Calculated properties

freestanding (110)-oriented HfO2 thin film 3 cation layers thick, cut from the ferroelectric orthorhombic Pca2_1 phase, without surface passivation, polar axis along [001] by one-shot HSE06 on r²SCAN+rVV10 orbitals and geometries (remark: not checked against measurements; it may have no barrier to the lower form; only metastable; the k-mesh can miss a band edge) => ionisation energy (mean of both faces) 5.89 eV, electron affinity (mean of both faces) 1.71 eV, calculated band gap (counting any surface states) 4.19 eV
freestanding (100)-oriented Hf0.5Zr0.5O2 thin film 6 cation layers thick, cut from the ferroelectric orthorhombic Pca2_1 phase, polar axis c, Hf and Zr in alternate planes, with 1 × (3 O replaced by 2 N) on each face per 26 Å² cell by HSE06 on r²SCAN+rVV10 geometries (remark: not checked against measurements; the k-mesh can miss a band edge) => ionisation energy (polarization's positive face) 6.88 eV, ionisation energy (polarization's negative face) 7.15 eV, electron affinity (polarization's positive face) 2.98 eV, electron affinity (polarization's negative face) 3.25 eV, calculated band gap (counting any surface states) 3.89 eV
vacuum-separated ZrO2 (101) slab containing 8 cation layers and constructed from the monoclinic structure (space group P21/c), pristine surface by one-shot HSE06 on r²SCAN+rVV10 orbitals and geometries (remark: not checked against measurements; the k-mesh can miss a band edge) => ionisation energy (mean of both faces) 7.05 eV, electron affinity (mean of both faces) 1.47 eV, calculated band gap (counting any surface states) 5.59 eV